First-principles data

At the G0W0@r2SCAN (with r2SCAN's spin-orbit coupling added) level, Cd4OS3 (P-43m) shows a theoretical least direct gap by G0W0 with spin-orbit coupling of 1.54 eV and a theoretical excess of the least direct gap over the band gap by G0W0 with spin-orbit coupling of 0.00 eV.